{"compound": "HfO2", "space_group": "No. 29", "system": "(Si_Hf–H_i) defect complex, charge -1, C1 symmetry, local vibrational mode: the highest of 6, mainly a stretch of Si-H", "method": "DFT-r2SCAN", "change in harmonic wavenumber upon deuteration at the defect's H site [cm-1]": -770.5, "harmonic H/D frequency ratio with the defect's H replaced by D": 1.391, "²⁸Si→³⁰Si isotope shift of the harmonic frequency for the defect's Si atom [cm-1]": -2.9}
{"compound": "4H-SiC", "system": "(B_Si–F_C) defect complex, 4H polytype, charge +2, Cs symmetry, local vibrational mode: the highest of 2, mostly of atoms other than the defect's B and F, in a phonon gap", "method": "DFT-r2SCAN", "remark": "its lab check passed, but had no case like this", "¹¹B→¹⁰B isotope shift of the harmonic frequency for the defect's B atom [cm-1]": 0.9}
{"compound": "GaN", "system": "(Li_Ga–Si_Ga) defect complex, charge -1, Cs symmetry, local vibrational mode: the 4th highest of 5 found about its light atoms, in a phonon gap", "method": "DFT-r2SCAN", "remark": "its lab check passed, but had no case like this; further local modes may be missing", "²⁸Si→³⁰Si isotope shift of the harmonic frequency for the defect's Si atom [cm-1]": -5.5}
{"compound": "α-quartz SiO2", "space_group": "P3221", "system": "N on O's site next to interstitial F, charge 0, C1 symmetry, local vibrational mode: the only one, shared by the defect's N and F, in a phonon gap", "method": "DFT-r2SCAN", "remark": "its lab check passed, but had no case like this", "harmonic wavenumber shift Δν for ¹⁵N-for-¹⁴N substitution at the defect's nitrogen atom [cm-1]": -18.7, "harmonic frequency shift on substituting ³⁰Si for ²⁸Si at a neighboring site 1.71 Å from the defect N atom [cm-1]": -1.0}
{"compound": "beta-Si3N4", "space_group": "P63/m", "system": "C on Si's site, charge 0, Cs symmetry, local vibrational mode: the highest of 3, in a phonon gap", "method": "DFT-r2SCAN", "remark": "its lab check passed, but had no case like this", "¹²C→¹³C isotope shift of the harmonic frequency for the defect's C atom [cm-1]": -8.5, "harmonic wavenumber shift Δν for ¹⁵N-for-¹⁴N substitution at one nitrogen atom 1.54 Å from the defect's carbon [cm-1]": -4.4}
{"compound": "Si", "system": "(As_Si–N_i) defect complex, charge 0, Cs symmetry, local vibrational mode: the 3rd highest of 3", "method": "DFT-r2SCAN", "harmonic wavenumber shift Δν for ¹⁵N-for-¹⁴N substitution at the defect's nitrogen atom [cm-1]": -3.0, "harmonic frequency shift on substituting ³⁰Si for ²⁸Si at a neighboring site 1.80 Å from the defect N atom [cm-1]": -10.4}
{"compound": "beta-Ga2O3", "system": "(C_O–Zn_Ga) defect complex, charge +3, at a 4-fold site of Ga and a 3-fold site of O, C1 symmetry, local vibrational mode: the 2nd highest of 3", "method": "DFT-r2SCAN", "remark": "its lab check passed, but had no case like this", "¹²C→¹³C isotope shift of the harmonic frequency for the defect's C atom [cm-1]": -38.5}
{"compound": "Ge", "system": "(B_Ge–Sn_Ge) defect complex, at the measured lattice, charge -1, C3v symmetry, local vibrational mode: the 2nd highest of 2, mainly a stretch of Sn-B", "method": "DFT-r2SCAN", "¹¹B→¹⁰B isotope shift of the harmonic frequency for the defect's B atom [cm-1]": 24.9}
{"compound": "ZnO", "system": "(Li_Zn–H_i) defect complex, charge 0, C3v symmetry, local vibrational mode: the highest of 5, mainly a stretch of O-H", "method": "DFT-r2SCAN", "change in harmonic wavenumber upon deuteration at the defect's H site [cm-1]": -1020.4, "harmonic H/D frequency ratio with the defect's H replaced by D": 1.376, "harmonic isotopic shift on replacing ¹⁶O with ¹⁸O at a site 0.97 Å from the defect's H [cm-1]": -11.6}
{"compound": "ordered Hf0.5Zr0.5O2", "space_group": "No. 7", "system": "Si_Hf defect, polar orthorhombic phase, Hf and Zr in alternate (001) planes, charge 0, C1 symmetry, local vibrational mode: the highest of 3", "method": "DFT-r2SCAN", "remark": "its lab check passed, but had no case like this; the structure may be metastable in r2SCAN", "²⁸Si→³⁰Si isotope shift of the harmonic frequency for the defect's Si atom [cm-1]": -14.5, "harmonic isotopic shift on replacing ¹⁶O with ¹⁸O at a site 1.62 Å from the defect's Si [cm-1]": -17.5}
{"compound": "InP", "system": "(Be_In–H_i) defect complex, charge 0, C3v symmetry, local vibrational mode: the 7th highest of 7 found about its light atoms, mostly of atoms other than the defect's H and Be, in a phonon gap", "method": "DFT-r2SCAN", "remark": "its lab check passed, but had no case like this; further local modes may be missing", "change in harmonic wavenumber upon deuteration at the defect's H site [cm-1]": -2.3, "harmonic H/D frequency ratio with the defect's H replaced by D": 1.011}
{"compound": "alpha-Al2O3", "system": "(C_O–v_O) defect complex, charge 0, C1 symmetry, local vibrational mode: the highest of 2", "method": "DFT-r2SCAN", "remark": "its lab check passed, but had no case like this", "¹²C→¹³C isotope shift of the harmonic frequency for the defect's C atom [cm-1]": -34.0}
{"compound": "InGaZnO4", "space_group": "No. 10", "system": "(Si_Ga–O_i) defect complex, Ga and Zn ordered in rows, charge -1, C1 symmetry, local vibrational mode: the 3rd highest of 4", "method": "DFT-r2SCAN", "remark": "its lab check passed, but had no case like this", "²⁸Si→³⁰Si isotope shift of the harmonic frequency for the defect's Si atom [cm-1]": -4.5, "change in harmonic vibrational frequency upon ¹⁸O labeling of the ¹⁶O atom of the defect [cm-1]": -4.4, "harmonic isotopic shift on replacing ¹⁶O with ¹⁸O at a site 1.70 Å from the defect's Si [cm-1]": -18.5}
{"compound": "zinc-blende Si0.5Ge0.5", "system": "C_i defect, an ordered alloy, charge -1, Cs symmetry, local vibrational mode: the 3rd highest of 3, mostly of atoms other than the defect's C", "method": "DFT-r2SCAN", "¹²C→¹³C isotope shift of the harmonic frequency for the defect's C atom [cm-1]": -0.7}
{"compound": "MgO", "system": "(N_O–H_i) defect complex, charge 0, C3v symmetry, local vibrational mode: the highest of 2, mainly a stretch of N-H", "method": "DFT-r2SCAN", "change in harmonic wavenumber upon deuteration at the defect's H site [cm-1]": -931.8, "harmonic H/D frequency ratio with the defect's H replaced by D": 1.368, "harmonic wavenumber shift Δν for ¹⁵N-for-¹⁴N substitution at the defect's nitrogen atom [cm-1]": -7.7}
{"compound": "GaAs", "system": "(Si_As–H_i) defect complex, charge 0, nearly C3v symmetry, local vibrational mode: the 2nd highest of 6, an asymmetric Ga-Si-Ga stretch", "method": "DFT-r2SCAN", "change in harmonic wavenumber upon deuteration at the defect's H site [cm-1]": -1.8, "harmonic H/D frequency ratio with the defect's H replaced by D": 1.004, "²⁸Si→³⁰Si isotope shift of the harmonic frequency for the defect's Si atom [cm-1]": -10.7}
{"compound": "molybdenite (MoS2)", "space_group": "No. 194", "system": "N_S defect, 2H polytype, at the measured lattice, charge 0, C3v symmetry, local vibrational mode: the 2nd highest of 3, 2-fold degenerate", "method": "DFT-r2SCAN", "harmonic wavenumber shift Δν for ¹⁵N-for-¹⁴N substitution at the defect's nitrogen atom [cm-1]": -17.4}
{"compound": "bixbyite In2O3", "space_group": "No. 206", "system": "C_O defect, charge +2, C1 symmetry, local vibrational mode: the 2nd highest of 3, mainly a stretch of O-C", "method": "DFT-r2SCAN", "remark": "its lab check passed, but had no case like this", "¹²C→¹³C isotope shift of the harmonic frequency for the defect's C atom [cm-1]": -30.2, "harmonic isotopic shift on replacing ¹⁶O with ¹⁸O at a site 1.30 Å from the defect's C [cm-1]": -26.4}
{"compound": "cubic Y2O3", "space_group": "No. 206", "system": "Si_Y defect, charge +1, C2 symmetry, local vibrational mode: the highest of 4", "method": "DFT-r2SCAN", "remark": "its lab check passed, but had no case like this", "²⁸Si→³⁰Si isotope shift of the harmonic frequency for the defect's Si atom [cm-1]": -12.1}
{"compound": "monoclinic ZrO2", "space_group": "No. 14", "system": "Si_Zr defect, charge 0, C1 symmetry, local vibrational mode: the 3rd highest of 3", "method": "DFT-r2SCAN", "remark": "its lab check passed, but had no case like this; the structure may be metastable in r2SCAN; may lie within the host's longitudinal optical band", "²⁸Si→³⁰Si isotope shift of the harmonic frequency for the defect's Si atom [cm-1]": -9.7}